Computed values

tetragonal P42/nmc HfO2 co-doped with Al on 3.12% of cation sites and H on 1.56% of anion sites, fully relaxed, single Hf31AlO63H SQS; r2SCAN (remark: not checked against measurements; the tetragonal cell is distorted, and is tetragonal only on average); shortest edge of the pseudocubic cell: 5.053 Å; middle edge of the pseudocubic cell: 5.077 Å; longest edge of the pseudocubic cell: 5.219 Å
gaseous NiCl2(NCMe), name: (acetonitrile)dichloronickel; CCSD(T)//ωB97X-D3(BJ) (remark: not checked against measurements; the ion may have a lower form); adiabatic electron affinity (the anion is in loosely held pieces): 2.56 eV
gaseous InMe2(NEt2), name: (diethylamido)dimethylindium; binary-encounter-Bethe (BEB) theory on G0W0 levels//ωB97X-D3(BJ) (remark: not checked against measurements); electron-impact ionization rate coefficient (Maxwellian electrons, kT = 2 eV): 9.3e-16 m³/s; electron-impact ionization rate coefficient (Maxwellian electrons, kT = 3 eV): 6.3e-15 m³/s; electron-impact ionization rate coefficient (Maxwellian electrons, kT = 5 eV): 3.7e-14 m³/s; electron-impact ionization rate coefficient (Maxwellian electrons, kT = 10 eV): 1.9e-13 m³/s
substitutional F on the O site in amorphous Ga-Zn-O (Ga:Zn = 1:1), relative to half a molecule each of F2 and O2, electron chemical potential at the CBM, O site with original nearest neighbours Ga at 1.83, 1.84 Å and Zn at 1.98 Å; r2SCAN (remark: a learned potential made the glass; not checked against measurements; one site in one model; includes a lasting rearrangement of the glass); formation energy (charge +1): 0.14 eV
hydroxylated (111) facet of bixbyite-structured Y2O3 with 3.1 bridged OH groups/nm², band of the symmetric C-H stretch of CH3 bonded to Si (3 modes per cell) at the reacting site after the step O-H* + SiMe3(NMe2) → O-SiMe3* + HNMe2, A_cell = 1.9 nm²; r2SCAN+rVV10 (remark: such values missed their lab check in r2SCAN+rVV10; the product may have lower forms); harmonic wavenumber of the band's lowest mode: 2949 cm-1; harmonic wavenumber of the band's highest mode: 2999 cm-1
non-crystalline Hf2Si2O5N2, one Ar atom, at the bottleneck in one periodic cell, closest contact 2.51 Å between Ar of the gas and O of the glass, opening centred 1.04 Å from the nearest atom of the undisturbed structure; rev-vdW-DF2 on r2SCAN+rVV10 geometries (remark: not checked against measurements; a learned potential made the glass; bonds of the glass change; what the saddle joins is unconfirmed; the top is approximate, as no saddle converged); barrier to permeation (highest point of the easiest path through the glass, relative to the free gas): 4.61 eV; barrier to diffusion (highest point of the easiest path through the glass, relative to the lowest site): 4.89 eV
a-InGaZnO (In:Ga:Zn = 1:4:1), O atom (bonded to 3 Ga at 1.86 to 1.87 Å), quenched, defect-free, sample ID 5; r2SCAN (remark: such values missed their lab check; a learned potential made the glass); quadrupole coupling C_Q of ¹⁷O: 6.01 MHz; field-gradient asymmetry η: 0.35
hydroxylated monoclinic ZrO2 (001) facet with 7.5 μ-OH groups per nm², Cl atom (in CH3AlCl; bonded to Al, and to Zr of the surface; accepting an H bond from O) of the adsorbed product of the step O-H* + AlMe2Cl → O-AlMeCl* + CH4, adsorbed at a surface density of 0.93 × 10¹⁴ per cm²; PBEsol ΔSCF on r2SCAN+rVV10 geometries (remark: its lab check passed, but had no case like this; the product may have lower forms); core-level Cl 2p3/2 binding energy (from the vacuum level of the adsorbate-free surface, calibrated to one measured line): 203.44 eV
OH-terminated amorphous HfO2 (6.7 OH nm⁻²), F atom (bonded to Ta; one of 3 alike) of intact adsorbed TaF5, adsorbed at a surface density of 0.84 × 10¹⁴ per cm²; r2SCAN+rVV10 (remark: one small patch, and a learned potential made the glass); bond length F-Ta: 1.86 Å; height above the adsorbate-free surface's top heavy atom: 1.4 Å
4H-SiC (P63mc), S on C's site next to interstitial N, 4H polytype, charge 0, spin 1/2, on the hexagonal site of C, about C1 symmetry, nucleus: Si with 3 C at 1.84 to 1.88 Å, 1 S at 2.14 Å and 1 Si at 2.63 Å, with the most spin; PBEsol on HSE06 geometries (remark: this charge is never the stable one); net spin on the atom (in its Voronoi cell): 0.199 electrons
gaseous TaFCl4, name: tetrachlorofluorotantalum; binary-encounter-Bethe (BEB) theory on G0W0 levels//ωB97X-D3(BJ) (remark: not checked against measurements); electron-impact ionization rate coefficient (Maxwellian electrons, kT = 2 eV): 2.3e-16 m³/s; electron-impact ionization rate coefficient (Maxwellian electrons, kT = 3 eV): 2.6e-15 m³/s; electron-impact ionization rate coefficient (Maxwellian electrons, kT = 5 eV): 2e-14 m³/s; electron-impact ionization rate coefficient (Maxwellian electrons, kT = 10 eV): 1.2e-13 m³/s
TiAlN2 (I4_1/amd, #141), diffusion of interstitial Pd, chemically ordered alloy; RPBE on r2SCAN geometries (remark: not checked against measurements); migration barrier (along [100]): 1.62 eV; migration barrier (in all three dimensions): 1.78 eV; solution energy at the highest saddle (against bulk Pd): 10.03 eV
Cu(P(CH3)3)Cp adsorbed on Al-terminated θ-CuAl2(001) precovered with 6.0 C2H5 per nm², lateral cell area: 1.83 nm²; optB88-vdW//rev-vdW-DF2 (remark: the search may have missed a lower arrangement of the layer; a rough estimate, and no saddle; the path's top lies elsewhere); energy to press the molecule through the layer, relative to the gas: 1.72 eV
a-InGaZnO (In:Ga:Zn = 4:1:1), O atom (bonded to 1 In, 1 Ga and 1 Zn; 3.87 Å from the defect) at interstitial H (charge -1; as a hydroxyl; nearest metals Zn at 2.4 Å, In at 2.7 Å, In at 3.1 Å, Ga at 3.1 Å and Ga at 3.2 Å); LAK on r2SCAN geometries (remark: such values missed their lab check; a learned potential made the glass; it may ionize in a larger cell; metals trap two of the electrons, and in HSE06 such forms are almost never as stable as charge +1; includes a lasting rearrangement of the glass); quadrupole coupling C_Q of ¹⁷O: 5.35 MHz
In at the Σ13 (431)[-111] symmetric tilt grain boundary in fcc Cu, one solute atom per 0.98 nm²; RPBE (remark: the same calculation in r2SCAN missed its lab check); segregation energy from a substitutional site in bulk Cu (negative if bound) (most stable site): -0.78 eV
amorphous ternary oxide containing indium and gallium in a mole ratio of 1 to 5, O atom (neighbours Ga at 1.86 Å (which has 4 O), Ga at 1.91 Å (5 O), In at 2.14 Å (6 O); 3.73 Å from the defect) at an O vacancy (charge +2; the missing O was bonded to 1 In and 2 Ga; nearest metals Ga at 2.5 Å, In at 2.7 Å, In at 3.4 Å, Ga at 3.6 Å and Ga at 3.7 Å), 1 eV line broadening, absolute energy scale set by the measured peak of ZnO; r2SCAN with half a core hole (remark: such values missed their lab check; a learned potential made the glass; includes a lasting rearrangement of the glass); onset of the O K-edge absorption (where the cross-section reaches 0.25 Mb): 532.28 eV; centroid of the O K-edge absorption (over 528 to 548 eV): 539.14 eV; peak energy of the O K-edge absorption (1st of 3 peaks): 533.9 eV; peak energy of the O K-edge absorption (2nd of 3 peaks): 536.8 eV; peak energy of the O K-edge absorption (3rd of 3 peaks): 539.3 eV
alpha-Al2O3, Au_Al center, charge -1, spin 1/2, about C1 symmetry, nucleus: O with 3 Al at 1.81 to 1.93 Å and 1 Au at 2.05 Å, 2.05 Å from the atom with the most spin; HSE06; isotropic ¹⁷O hyperfine coupling a: -44.4 MHz; axial ¹⁷O hyperfine coupling b (A∥ = a + 2b): -19.7 MHz; net spin on the atom (in its Voronoi cell): 0.108 electrons; net s spin on the atom (in its PAW sphere): 0.006 electrons; net p spin on the atom (in its PAW sphere): 0.093 electrons
aqueous conversion of [RuO2(C6H6O7)(H2O)] (trigonal bipyramidal, triplet, ligand bound by 1 alcohol O and 1 carboxyl O, protonated at carboxyl O ×2) to [RuO2(C6H6O7)(H2O)2] (octahedral, triplet, ligand bound by 1 alcohol O and 1 carboxyl O, protonated at carboxyl O ×2), balanced by liquid water; ligand, in any protonation state: citrate; ωB97M-V/SMD//B3LYP-D4 with no outer waters (remark: not checked against measurements); standard Gibbs energy change at 25 °C: 26.6 kJ/mol
gaseous LaCl3, name: lanthanum trichloride; binary-encounter-Bethe (BEB) theory on G0W0 levels//ωB97X-D3(BJ) (remark: not checked against measurements); total electron-impact ionization cross section at 12 eV: 0.282 Å²; total electron-impact ionization cross section at 15 eV: 3.09 Å²; total electron-impact ionization cross section at 20 eV: 7.04 Å²; total electron-impact ionization cross section at 30 eV: 11.8 Å²; total electron-impact ionization cross section at 50 eV: 15.5 Å²; total electron-impact ionization cross section at 70 eV: 15.9 Å²
VSi2 (P6222), C trapped at a vacancy of V; r2SCAN+rVV10 on rescaled r2SCAN geometries (remark: not checked against measurements); log10 of the vacancies per host atom needed to trap half of the C (100 °C): -13.1; log10 of the vacancies per host atom needed to trap half of the C (400 °C): -7.7; log10 of the vacancies per host atom needed to trap half of the C (800 °C): -5.2
the reaction Br2* → 2 Br* on Al-terminated γ-TiAl(110); rev-vdW-DF2 (remark: this method missed its lab check; no saddle, as the path falls straight to the products; a reactant or product has no intact minimum); energy of the proposed path's top relative to the gas-phase reactant: -1.59 eV
cassiterite (SnO2), Co_Sn center, charge state q = 0, spin S = 1/2, defect density 1×10²⁰ cm⁻³; r2SCAN + T-matrix and Boltzmann transport (remark: this method missed its lab check; leaves out scattering by the defect's spin or reorientation); lattice thermal conductivity at 300 K (perpendicular to c): 34.7 W/(m K); lattice thermal conductivity at 300 K (along c): 48.7 W/(m K)
α-AlF3(01-12) at its sixfold-coordinated site, reaction Al(acnac)3* → Al vacancy + Al(acnac)3(g) (acnac = 4-iminopent-2-en-2-olate) at a top Al atom (originally bonded to 6 F), A = 1.92 nm² per surface cell; HSE06-D3(BJ)//r2SCAN+rVV10 (remark: not checked against measurements; a state may be metastable; crowded by its periodic images); desorption energy of the etch product: 3.74 eV
interstitial hydrogen near the interface of a HfO2/SiO2 stack on Si0.75Ge0.25(001) strained to the Si lattice, 0.0 Å into the Si0.75Ge0.25 from interface 1, the upper (001) face of Si0.75Ge0.25 against SiO2, bonded to 1 Ge + 1 Si at charge +1, bonded to 1 Si at charge -1; HSE06 (remark: one site in one model; this method missed its lab check); isotropic Ge-73 hyperfine coupling of the atom with the most spin (charge state 0): -112.6 MHz
the aqueous cleavage of the Si-Si bond of SiH(OSiH3)2-SiH3 (a cluster model of silicon's native oxide) by water (helped by NH3), 3 further explicit waters, etchant at 1 mol/L, associative path; ωB97M-V/SMD//B3LYP-D4 (remark: this method missed its lab check); Gibbs energy of the reactant complex relative to the separated reactants (25 °C): 33.7 kJ/mol; Gibbs energy of the first transition state relative to the separated reactants (Si-O forms and H transfer, 25 °C): 51.6 kJ/mol; Gibbs energy of the first intermediate relative to the separated reactants (adduct, 25 °C): 30.8 kJ/mol; Gibbs energy of the second transition state relative to the separated reactants (Si-Si breaks, 25 °C): 48.7 kJ/mol; Gibbs energy of the second intermediate relative to the separated reactants (with the bond broken and a new group on the center, 25 °C): 18.1 kJ/mol; Gibbs energy of the product complex relative to the separated reactants (25 °C): -101.7 kJ/mol
an O vacancy with added F near the interface of SiO2 on the polar faces of Al0.25Ga0.75N, 1.0 Å into the amorphous SiO2 from interface 1, the metal face, (0001), of Al0.25Ga0.75N against SiO2; TASK (remark: one site in one model; the same calculation in HSE06 missed its lab check); transition level above valence band of Al0.25Ga0.75N (+1/-1): 3.20 eV
one Sc-for-Si substitution 0.4 Å deep in TaSi2(10-12) with Si termination; rev-vdW-DF2 (remark: this method missed its lab check on pure metals); substitution energy (Sc taken from solid Sc, Si returned to solid Si): 0.03 eV; segregation energy (from the like site 4.2 Å deep, negative if this site is favored): -1.23 eV
amorphous Ga2O3, O atom (bonded to 3 Ga; 3.49 Å from the defect) (the lower in coupling of 2 such) at interstitial H (charge -1; as H on metal; nearest metals Ga at 1.7 Å, Ga at 1.9 Å, Ga at 2.8 Å, Ga at 3.2 Å and Ga at 3.3 Å); LAK on r2SCAN geometries (remark: such values missed their lab check; a learned potential made the glass; usually not the lowest form at this charge); quadrupole coupling C_Q of ¹⁷O: 3.71 MHz
a shorted capacitor of tetragonal (P4mm) KNbO3 (001) between Pt(001) electrodes, 16 cation planes thick, ending in NbO2 below and KO above, fcc Pt strained to fit the film, abrupt single-domain model, polarized toward the top interface, reached by spontaneous reversal from the opposite polarity; TASK on r2SCAN+rVV10 geometries (remark: not checked against measurements; a band edge is near the Fermi level in r2SCAN+rVV10, so carriers may spill into the film); out-of-plane electric field in the film (negative if it opposes the polarization): 0.3 MV/cm
aqueous-phase Si–Br bond cleavage by H2O in a Si(SiH3)3–Br cluster representing silicon after halogen etching, model with 2 extra explicit waters, reacting associatively in pure water; r2SCAN-D4/SMD//B3LYP-D4 (remark: this method missed its lab check; the change with temperature is unreliable; rough, as its top isn't a saddle); log10 of the Eyring rate per bond in s⁻¹ (80 °C, in pure water): 7.7; log10 of the Eyring rate per bond in s⁻¹ (160 °C, in pure water): 7.4
gas-phase protonolysis TS for TaBr2F3 + HF → TaBrF4 + HBr, S = 0 pathway; ωB97X-D3(BJ); H-Br distance (forming bond): 1.64 Å; H-Br Mayer bond order (forming bond): 0.57
interstitial H in amorphous In-Si oxide (In:Si = 5:1), 18 sampled sites that can trap electrons, Fermi level at the conduction band minimum; HSE06 (remark: a learned potential made the glass; not checked against measurements); share of sites whose stable charge is +1: 100 %